As dangling bond (backed by two Ga and one Al) with added NH2 near the interface of Al2O3 on As-terminated GaAs(001), 1.0 Å into the GaAs from interface 2, the lower As-terminated (001) face of GaAs against Al2O3 by TASK (remark: one site in one model; one charge is only metastable; a lower structure may be missing; the passivant also bonds to other atoms; includes a wider rearrangement of the stack; the same calculation in HSE06 missed its lab check) → transition level above valence band of GaAs (+2/+1) -0.14 eV, transition level above valence band of GaAs (+2/0) -0.92 eV, transition level above valence band of GaAs (+1/0) -1.70 eV